## amorphous indium gallium zinc oxide with an atomic ratio of In:Ga:Zn = 1:3:2, O atom (bonded to 1 In, 1 Ga and 1 Zn; 3.94 Å from the defect) at interstitial H (charge -1; as a hydroxyl; nearest metals Zn at 2.2 Å, Ga at 2.5 Å, Ga at 2.7 Å, In at 2.8 Å and Ga at 3.0 Å)
LAK on r2SCAN geometries results
remark: such values missed their lab check; a learned potential made the glass; it may ionize in a larger cell; metals trap two of the electrons, and in HSE06 such forms are almost never as stable as charge +1; includes a lasting rearrangement of the glass
quadrupole coupling C_Q of ¹⁷O: 3.51 MHz

## amorphous indium gallium zinc oxide with an atomic ratio of In:Ga:Zn = 2:2:1, Zn atom (neighbours O at 1.91, 1.95, 1.96 and 2.07 Å; nearest metal Zn at 2.96 Å), defect-free, quenched sample 8
HSE06 ΔSCF on r2SCAN geometries results
remark: not checked against measurements; a learned potential made the glass
core-level Zn 2p binding-energy shift (relative to its element's mean in the defect-free film): 0.08 eV

## Mo6 cluster on freestanding monolayer MoS2 with one in 16 top S atoms missing, lowest form found, unreacted with the surface
rev-vdW-DF2 results
remark: the same calculation in r2SCAN+rVV10 missed its lab check
energy per atom relative to the bulk metal: 2.08 eV
binding energy per atom against free atoms (positive if bound): 4.68 eV

## 4H-silicon carbide, Zr_C defect, 4H polytype, quasi-cubic (k) C site, charge +1, 1 unpaired electron, Zr relaxed off the site, no free-carrier scattering, 1e20 defects/cm³, averaged over directions
r2SCAN + T-matrix and Boltzmann transport results
remark: this method missed its lab check on dopants that give free carriers; leaves out scattering by the defect's spin or reorientation
lattice thermal conductivity at 300 K (with only the defect's mass change): 177 W/(m K)